Simulation summary

formula	space group	method	misfit strain for the best symmetry-preserving match to sapphire(0001) [%]	smallest supercell area matching sapphire(0001) to within 2% [Å²]	in-plane strain for the best simple symmetry-conserving match to the cobalt (0001) substrate [%]	epitaxial strain on sapphire(0001) (best simple lattice match) [%]
NiGeTeO₆	P3̄1c	r²SCAN+U	0.60	21	0.6	0.60